1. In24.3Sn13.1O62.6 glass: r2SCAN+rVV10 (remark: a learned potential made the glass) Born effective charge averaged over In atoms 3.29 e, Born effective charge averaged over O atoms -2.12 e, Born effective charge averaged over Sn atoms 4.04 e
2. Ga28Zn15.1O57 glass: r2SCAN+rVV10 (remark: a learned potential made the glass) Born effective charge averaged over Ga atoms 2.89 e, Born effective charge averaged over O atoms -1.98 e, Born effective charge averaged over Zn atoms 2.11 e
3. amorphous Al45Si43P12 oxide: r2SCAN+rVV10 (remark: a learned potential made the glass) Born effective charge averaged over Al atoms 2.74 e, Born effective charge averaged over O atoms -1.65 e, Born effective charge averaged over P atoms 3.53 e, Born effective charge averaged over Si atoms 3.19 e
4. Si30.3Ca4.5O65.2 glass: r2SCAN+rVV10 (remark: a learned potential made the glass) Born effective charge averaged over Ca atoms 2.29 e, Born effective charge averaged over O atoms -1.64 e, Born effective charge averaged over Si atoms 3.18 e
5. AsTeSe glass (atomic ratio As:Te:Se = 7:28:65): r2SCAN+rVV10 (remark: a learned potential made the glass) Born effective charge averaged over As atoms 1.87 e, Born effective charge averaged over Se atoms -0.66 e, Born effective charge averaged over Te atoms 1.03 e
6. Si16.2Hf11.1Y7.3O65.5 glass: r2SCAN+rVV10 (remark: a learned potential made the glass) Born effective charge averaged over Hf atoms 4.64 e, Born effective charge averaged over O atoms -2.04 e, Born effective charge averaged over Si atoms 3.37 e, Born effective charge averaged over Y atoms 3.76 e
7. Si13.5Hf12.8Al8.3O65.3 glass: r2SCAN+rVV10 (remark: a learned potential made the glass) Born effective charge averaged over Al atoms 2.89 e, Born effective charge averaged over Hf atoms 4.54 e, Born effective charge averaged over O atoms -1.96 e, Born effective charge averaged over Si atoms 3.39 e
8. Si20.1Y13.2Ca3.3O63.4 glass: r2SCAN+rVV10 (remark: a learned potential made the glass) Born effective charge averaged over Ca atoms 2.43 e, Born effective charge averaged over O atoms -1.89 e, Born effective charge averaged over Si atoms 3.15 e, Born effective charge averaged over Y atoms 3.65 e